DFT results

RPBE predicts that the asymmetric 43.2° grain boundary (5 -8 4)/(-10 -2 1) (Σ35) in fcc Ir (remark: not checked against measurements) has a specific grain boundary energy of 1.9 J/m^2.
r2SCAN gives the Σ33 (554)[1-10] symmetric tilt grain boundary in fcc Al (remark: this method missed its lab check) a specific grain boundary energy of 0.452 J/m^2 and an excess volume per unit area of 0.34 angstrom.
r2SCAN gives the Σ3 (11 11 -1)/(115)[1-10] asymmetric tilt grain boundary in fcc Cu (remark: this method missed its lab check) a specific grain boundary energy of 0.495 J/m^2 and an excess volume per unit area of 0.10 angstrom.
RPBE gives the Σ29 (730)[001] symmetric tilt grain boundary in bcc W (remark: the same calculation in r2SCAN missed its lab check) an interfacial energy of the grain boundary of 2.621 J/m^2.